Calculated properties

Crystal & Method & Remark & Barrier along the proposed path, relative to the separately adsorbed reactants [eV] \\
\hline
*Al(CH3CH(CH2)CH3)2 + *TiI4 → *Al(CH3CH(CH2)CH3)2I + *TiI3 step over the Al-terminated γ-TiAl (110) facet & r2SCAN+rVV10//rev-vdW-DF2 & the same calculation in rev-vdW-DF2 missed its lab check; the energy of spin polarization is rev-vdW-DF2's; an adsorbed state has a lower form, perhaps behind a barrier; the program warned about an electronic state; close to its periodic image, so may depend on the cell's size; a lower minimum lies just before the saddle; no saddle was found on the path; the slab's lower magnetic state isn't used; the top lies below the separated reactants or products & -1.61 \\
conversion of adsorbed RhF$_6$ and adsorbed AlI$_3$ into adsorbed RhF$_5$ and adsorbed AlFI$_3$ on Al/Rh-terminated RhAl(110) & rev-vdW-DF2 & this method missed its lab check; no saddle, as the path falls straight to the products; further bonds break past the saddle; the top lies below the separated reactants or products & -1.64 \\
formation of adsorbed HBr from ScBr* and H*, leaving Sc*, on Al/Sc-terminated Al$_3$Sc(111) & RPBE//rev-vdW-DF2 & no saddle, and the path may rise further & 2.74 \\
surface reaction CH$_3$C(O)O(ads) + O(ads) → CH$_2$C(O)O(ads) + OH(ads) on Cu(111) & rev-vdW-DF2 & this method missed its lab check; no saddle was found on the path & 1.06 \\
Al(CH3)2* + RuCl2(CO)3* -> Al(CH3)2Cl* + RuCl(CO)3* on Al-terminated RuAl (100) & RPBE//rev-vdW-DF2 & close to its periodic image, so may depend on the cell's size; no saddle, as the path falls straight to the products & 0.10 \\
conversion of TiCl$_2$* and H* to TiCl* and HCl* on the Si-terminated (210) facet of TiSi (unit cell with b < c < a) & rev-vdW-DF2 & this method missed its lab check; a stray imaginary mode, so a lower structure may lie near; no saddle was found on the path & 2.61 \\
step AlCl(ad) + H(ad) → HCl(ad) + Al(ad) on the Ir (111) facet & RPBE//rev-vdW-DF2 & no saddle was found on the path; the top lies below the separated reactants or products & 2.24 \\
reaction HI* + F* → HF* + I* on Rh(111) & rev-vdW-DF2 & this method missed its lab check; no saddle, as the path falls straight to the products; the top lies below the separated reactants or products & -0.09 \\